First-principles data

the Ti(NH2)* ⟶ Ti* + NH2* dissociation on the mixed N/Ti-terminated (100) facet of TiN was studied in rev-vdW-DF2, where its Ti–N distance in the transition state, breaking bond equals 4.30 Å, its imaginary frequency of the transition state (magnitude, rigid slab) equals 89 cm⁻¹, its Bader charge on the adsorbate in the transition state (net) equals 0.17 e and its ZPE correction to the forward barrier equals -0.01 eV.